DFT results

crystal, method, remark, binding energy of the free neutral atom to the sheet (positive if bound) [eV]
Hf adatom defect in free-standing monolayer WS2 (2H phase), HSE06, the same atoms are lower as another defect; not checked against measurements, 1.43
"1T-PtSe2 (monolayer, free-standing), defect: Hf adatom", rev-vdW-DF2, the same atoms are lower as another defect; not checked against measurements, 6.53
"1T-SnS2 (monolayer, free-standing), defect: Na adatom", HSE06, depends on the cell's size; not checked against measurements, 2.11
Sn adatom defect in free-standing monolayer MoTe2 (2H phase), r2SCAN+rVV10, not checked against measurements, 1.20
iodine ad-atom on a free-standing single sheet of hexagonal BN, HSE06, not checked against measurements, 0.10
adatom of H on free-standing monolayer MoS2 (2H) under 2% biaxial tension, rev-vdW-DF2, not checked against measurements, 0.87
adsorbed Ni atom on suspended single-layer penta-PdSe2, rev-vdW-DF2, depends on the cell's size; its spin or shape changed in this method; not checked against measurements, 3.52
adatom of H on the S face on free-standing monolayer WSSe (Janus 2H), r2SCAN+rVV10, the same atoms are lower as another defect; not checked against measurements, 0.51
substrate-free 1L-InSe with one adsorbed Se atom, r2SCAN+rVV10, the same atoms are lower as another defect; not checked against measurements, 1.32
Ni_i (intralayer) in free-standing monolayer 2H-WSe2, HSE06, the same atoms are lower as another defect; not checked against measurements, 0.94
"1T-HfSe2 (monolayer, free-standing), defect: F adatom", HSE06, depends on the cell's size; not checked against measurements, 2.60
O adatom defect in free-standing monolayer WTe2 (2H phase), rev-vdW-DF2, the same atoms are lower as another defect; not checked against measurements, 3.08